r²SCAN+rVV10//rev-vdW-DF2 gives the reaction RuCl2(CO)3(g) + H2(g) → Ru(s) + 3 CO(g) + 2 HCl(g) (remark: this method missed its lab check, putting depositions too far uphill) a reaction energy (electronic) of 2.43 eV, a free energy change of the reaction at 200 °C, 1 bar of each gas of 0.27 eV, a free energy change of the reaction at 300 °C, 1 bar of each gas of -0.14 eV and a free energy change of the reaction at 400 °C, 1 bar of each gas of -0.55 eV.
r²SCAN+rVV10 predicts that the etch step *ZrF5 + *O + HF(g) + H2O(g) → *ZrF5-F + *O-H + H2O(g) (HF splitting its H-F bond over ZrF5 and O, with H2O as the proton's relay) on fluorinated m-ZrO2(-111) with 18.0 F/nm² (1.33 nm² slab cell) (remark: not checked against measurements; a barrierless path may exist; a higher saddle may lie on the way; other bonds change too; the saddle covers only a later part of the step; the saddle may be that of another motion; the surface is metastable, as it has a lower form) has an activation barrier relative to the initial state of 1.07 eV, a transition-state energy relative to the separated reactants of -0.87 eV and an overall activation barrier including product desorption (maximum energy increase from any state to a subsequent one) of 1.93 eV.